Task: estimate the r²SCAN+rVV10 result for FeTe (Cmme, no. 67).
Answer: density 6.06 g/cm³, energy above competing phases -25 meV/atom and cohesive energy 3.82 eV/atom
As measured, FeTe (P4/nmm) has a density of 6.8 g/cm³ and a cohesive energy of 650 kJ/mol (heats of formation).

Q: What does r²SCAN+rVV10 give for TiFeRu4Ge2 (I41/amd, no. 141)?
A: The density is 10.13 g/cm³, the energy above competing phases is 3 meV/atom, the cohesive energy is 6.10 eV/atom and the states at Fermi level is 0.22 per eV per atom.

Task: estimate the DFT (r2SCAN) result for Tl2CdSnS4 (Pmma).
Answer: density 6.58 g/cm³, energy above competing phases 34 meV/atom and cohesive energy 3.08 eV/atom

Q: What does DFT (PBE) give for YAlMoO6 (P21, no. 4)?
A: The density is 3.60 g/cm³, the energy above competing phases is 108 meV/atom and the cohesive energy is 6.33 eV/atom.

Q: What does DFT (r2SCAN) give for ReNF (Pmn21, no. 31) (treated as non-magnetic)?
A: The density is 10.41 g/cm³, the cohesive energy is 5.30 eV/atom and the states at Fermi level is 0.24 per eV per atom.

Q: What does r²SCAN+D3 give for Mg(OH)2 (Pna21, no. 33)?
A: The density is 2.57 g/cm³ and the energy above competing phases is 50 meV/atom.
Experimentally, Mg(OH)2 (P-3m1) has a density of 2.4 g/cm³ (293 K).

Task: estimate the DFT (r2SCAN) result for Sr3TiIrO7 (I4mm, no. 107).
Answer: density 6.51 g/cm³, energy above competing phases 23 meV/atom, cohesive energy 5.79 eV/atom and states at Fermi level 0.16 per eV per atom

Task: estimate the DFT (r2SCAN) result for SrLaMgOsO6 (R3).
Answer: density 7.23 g/cm³, energy above competing phases -18 meV/atom and cohesive energy 5.96 eV/atom

Q: What does DFT (PBE) give for Na2AuSb (Cmcm, no. 63)?
A: The density is 5.73 g/cm³, the energy above competing phases is -68 meV/atom and the cohesive energy is 2.44 eV/atom.

Task: estimate the r²SCAN+rVV10 result for CsCaCl3 (Cmcm, no. 63).
Answer: density 3.07 g/cm³ and cohesive energy 4.03 eV/atom
When CsCaCl3 (Pm-3m) is measured, the density is 2.9 g/cm³.

Task: estimate the DFT (r2SCAN) result for CrB-type TiB.
Answer: density 4.60 g/cm³, energy above competing phases 5 meV/atom, cohesive energy 6.33 eV/atom and states at Fermi level 0.46 per eV per atom
As measured, TiB (Pnma) has a density of 4.5 g/cm³ and a cohesive energy of 279 kcal/mol (298 K).

Q: What does DFT (PBE) give for Mn2VF6 (P-31m)?
A: The density is 3.95 g/cm³, the energy above competing phases is 113 meV/atom and the cohesive energy is 4.57 eV/atom.

Q: What does DFT (PBE) give for TaIrB2 (Pnma, no. 62)?
A: The density is 14.75 g/cm³, the energy above competing phases is 71 meV/atom, the cohesive energy is 7.49 eV/atom and the states at Fermi level is 0.30 per eV per atom.

Q: What does r²SCAN+U give for Li3Cr2O5 (P-1, no. 2)?
A: The density is 4.04 g/cm³ and the energy above competing phases is 25 meV/atom.

Task: estimate the DFT (r2SCAN) result for HfTaO3N (P21, no. 4).
Answer: density 10.73 g/cm³, energy above competing phases 112 meV/atom and cohesive energy 7.48 eV/atom

Q: What does DFT (PBE) give for Li5Y2Al3Si4 (Immm, no. 71)?
A: The density is 2.70 g/cm³, the cohesive energy is 3.52 eV/atom and the states at Fermi level is 0.22 per eV per atom.